(001)-oriented Rh<sub>5</sub>NiIn<sub>6</sub> surface in P2/m, no. 10, 20.5 Å film by vdW-DF3-opt1 (remark: doubtful: it includes the strain energy of another functional's geometry) => γ<sub>surf</sub> 1.27 J/m^2